Simulation summary

C5H6N2OS (P2_1/c, No. 14); r²SCAN+rVV10; N 2p orbital occupancy per atom: 3.4; occupied N 2p band center relative to the valence band maximum: -6.43 eV; S 3p orbital occupancy per atom: 4.4; occupied S 3p band center relative to the valence band maximum: -1.39 eV
C14H8N2O8 (P-1, No. 2); r²SCAN+rVV10; average Bader volume of C: 7.7 Å3; average Bader volume of H: 4.6 Å3; average Bader volume of O: 17.3 Å3; average Bader volume of N: 11.3 Å3
C14H14CdN4S2 (P21/c); r²SCAN+rVV10; average Bader volume of Cd: 15.5 Å3; average Bader volume of C: 10.6 Å3; average Bader volume of N: 16.6 Å3; average Bader volume of H: 6.6 Å3; average Bader volume of S: 30.5 Å3
C8H4MnO4 (P2/c, No. 13); r²SCAN+rVV10; elastic constant C11: 53.9 GPa; elastic constant C12: 12.3 GPa; elastic constant C13: 28.7 GPa; elastic constant C22: 26.3 GPa; elastic constant C23: 9.1 GPa; elastic constant C33: 50.0 GPa
ZrCo2SiB (I4mm, No. 107); r2SCAN meta-GGA; Zr 4d orbital occupancy per atom: 3.1; band center ε_4d − E_F of occupied Zr states: -3.06 eV; Co 3d orbital occupancy per atom: 7.9; band center ε_3d − E_F of occupied Co states: -2.23 eV; Si 3p orbital occupancy per atom: 2.9; band center ε_3p − E_F of occupied Si states: -4.20 eV
AgRhPuO6 (C2/c, No. 15); r2SCAN meta-GGA; absolute local spin moment on Pu including SOC: 1.15 μB; total spin mag. moment incl. SO coupling: 1.14 μB per formula unit
Cs6UO6 (R-3, No. 148); r²SCAN+rVV10; electron effective mass m*: 44.00 m₀
Sr5Ca3Mn4Fe4O24 (Cm, No. 8); r²SCAN+U; spontaneous magnetization: 0.58 T; spin polarization ratio at the Fermi level: 80 %